formula	space group	system	method	result
(112) infinite-layer CaCuO2 surface	-	-	r2SCAN+rVV10	ionization potential (IP) 4.78 eV
(031) ordered Hf0.5Ti1.5N surface	Amm2, #38	-	r2SCAN+rVV10	specific surface energy 2.54 J m-2
S1 Se2 Zn3	Cc, #9	-	HSE06	V/N 22.0 Å^3/atom
(0001) lithium niobite surface	P6_3/mmc, #194	-	band alignment (HSE06, as a correction to r2SCAN+rVV10)	HSE06 driving force for photocatalytic H₂ evolution at pH 7 5.05 eV; HSE06 driving force for water oxidation at pH 7 -3.87 eV; limiting overpotential available for splitting neutral water on the most stable crystal face at the HSE06 level -3.87 eV
Nd-Cu-Sn compound Nd2CuSn6	Cmmm, #65	(131) facet	BEEF-vdW, on RPBE's structures	OH adsorption energy (BEEF-vdW) -1.37 eV; OOH adsorption energy (BEEF-vdW) 2.03 eV; E_ads(OH) − E_ads(OOH) (BEEF-vdW) -3.40 eV
Na-Pd-In-Sn compound NaPd3InSn	P3m1, #156	-	r2SCAN	calculated band gap Eg 0.00 eV
gadolinium gallium aluminum oxide Gd24Ga7AlO48	Cm, #8	-	r2SCAN	V/N 13.8 Å^3/atom
Ta-Nb-Re compound TaNb2Re	Immm, #71	-	r2SCAN	E_form -0.28 eV per atom